{"compound": "(0001) Mg3B14C6N8 surface", "space_group": "P-3", "method": "DFT-r2SCAN", "surface energy [J/m²]": 0.06}
{"compound": "strontium calcium fluoride Sr2CaF6", "space_group": "P3_112", "system": "(0001) slab", "method": "r2SCAN+rVV10", "surface energy [J/m²]": 0.53}
{"compound": "Mo2COS", "space_group": "Cmcm", "system": "(010) surface", "method": "DFT-r2SCAN", "surface energy [J/m²]": 0.04}
{"compound": "mercury beryllium iodide HgBe3I6", "space_group": "R-3", "system": "(11-20) slab", "method": "r2SCAN+rVV10", "surface energy [J/m²]": 0.19}
{"compound": "Ga2AlP3", "space_group": "Cc", "system": "(33-1) surface", "method": "DFT-r2SCAN", "surface energy [J/m²]": 0.96}
{"compound": "zirconium aluminum nitride Zr6Al2N", "space_group": "Fm-3m", "system": "(311) slab", "method": "DFT-r2SCAN", "surface energy [J/m²]": 1.84}
{"compound": "cesium thallium fluoride CsTl3F4", "space_group": "P4/nmm", "system": "(114) slab", "method": "r2SCAN+rVV10", "surface energy [J/m²]": 0.21}
{"compound": "chromium molybdenum oxide Cr3Mo2O12", "space_group": "Pbcn", "system": "(100) slab", "method": "DFT-r2SCAN", "remark": "may be polar", "surface energy [J/m²]": 1.18}
{"compound": "copper oxide Cu2O", "space_group": "C2/m", "system": "(100) slab", "method": "r2SCAN+U+rVV10", "surface energy [J/m²]": 0.81}
{"compound": "lanthanum palladium oxide La2Pd2O7", "space_group": "Fd-3m", "system": "(211) slab", "method": "DFT-r2SCAN", "surface energy [J/m²]": 1.35}
{"compound": "Zr-Pb compound ZrPb", "space_group": "Cmcm", "system": "(111) slab", "method": "DFT-r2SCAN", "surface energy [J/m²]": 0.79}
{"compound": "(110) CuScSi2O6 surface", "space_group": "C2/c", "method": "DFT-r2SCAN", "surface energy [J/m²]": 0.82}
{"compound": "barium arsenide Ba5As3", "space_group": "P6_3/mcm", "system": "(10-10) slab", "method": "r2SCAN+rVV10", "remark": "may be polar", "surface energy [J/m²]": 0.63}
{"compound": "potassium lead tin chloride K2PbSnCl6", "space_group": "P2_1/c", "system": "(111) slab", "method": "r2SCAN+rVV10", "surface energy [J/m²]": 0.25}
{"compound": "Mg3WO6", "space_group": "R-3", "system": "(01-12) surface", "method": "DFT-r2SCAN", "surface energy [J/m²]": 1.17}
{"compound": "titanium oxide Ti7O13", "space_group": "C2/m", "system": "(110) slab", "method": "DFT-r2SCAN", "surface energy [J/m²]": 0.77}
{"compound": "(010) Rb2GeBr4 surface", "space_group": "Pnma", "system": "another cut", "method": "DFT-r2SCAN", "remark": "may be polar", "surface energy [J/m²]": 0.37}
{"compound": "ThRuGaH2", "space_group": "P63/mmc", "system": "(10-12) surface", "method": "DFT-r2SCAN", "surface energy [J/m²]": 1.18}
{"compound": "(01-11) Li4MgCdAs2Te surface", "space_group": "P3m1", "method": "r2SCAN+rVV10", "surface energy [J/m²]": 0.50}
{"compound": "hafnium nickel antimonide Hf5NiSb3", "space_group": "P6_3/mcm", "system": "(11-20) slab, no spin", "method": "DFT-r2SCAN", "surface energy [J/m²]": 1.37}
{"compound": "barium strontium germanide Ba3SrGe2", "space_group": "P-62m", "system": "(10-12) slab", "method": "DFT-r2SCAN", "surface energy [J/m²]": 0.55}
{"compound": "GaAl2Sb3", "space_group": "Cc", "system": "(010) surface", "method": "r2SCAN+rVV10", "surface energy [J/m²]": 0.71}
{"compound": "cesium lanthanum iridium germanide CsLaIr4Ge4", "space_group": "P4/nmm", "system": "(001) slab", "method": "DFT-PBEsol", "surface energy [J/m²]": 0.31}
{"compound": "Cs3WAsSe3", "space_group": "Pnma", "system": "(011) surface", "method": "DFT-r2SCAN", "surface energy [J/m²]": 0.19}
{"compound": "CaBi2O5", "space_group": "Pbca", "system": "(001) surface", "method": "DFT-r2SCAN", "surface energy [J/m²]": 0.72}
{"compound": "Ti7GeO16", "space_group": "Cm", "system": "(001) surface", "method": "DFT-r2SCAN", "surface energy [J/m²]": 0.71}
{"compound": "(11-1) Sn9Bi6OSe2 surface", "space_group": "Cm", "method": "DFT-r2SCAN", "remark": "perhaps lowered by a distortion", "surface energy [J/m²]": 0.38}
{"compound": "Ca-Pt compound Ca5Pt3", "space_group": "I4/mcm", "system": "(114) slab", "method": "DFT-r2SCAN", "surface energy [J/m²]": 0.72}
{"compound": "Ho-Sc-Ni compound Ho2ScNi2", "space_group": "R-3", "system": "(10-11) slab, no spin", "method": "DFT-r2SCAN", "surface energy [J/m²]": 1.12}
{"compound": "potassium mercury cadmium telluride K8Hg3CdTe4", "space_group": "Pm-3m", "system": "(110) slab", "method": "r2SCAN+rVV10", "surface energy [J/m²]": 0.34}
{"compound": "scandium germanide ScGe", "space_group": "Cmcm", "system": "(101) slab", "method": "DFT-r2SCAN", "surface energy [J/m²]": 1.09}
{"compound": "(0001) Sc5Te4Se4 surface", "space_group": "R3m", "method": "r2SCAN+rVV10", "surface energy [J/m²]": 0.55}